DFT results

At the r2SCAN meta-GGA level, AgCuZnSiS4 in I-4 shows a lowest ω_opt(Γ) (< 0 if imaginary) of 61.61 cm⁻¹.
At the DFT (PBEsol) level, CaRh3InGe in P-6m2 shows a calculated band-gap energy of 0.00 eV.
According to MACE-MPA-0 (machine-learned potential), LiIrTe2 in R-3m (remark: without LO-TO splitting) has a highest optical phonon frequency at Γ of 159 cm⁻¹.
At the HSE06 hybrid DFT level, Cs4H4TeS3 in Cm (on the lattice of Rb4H4TeS3) shows a calculated direct band gap of 2.083 eV.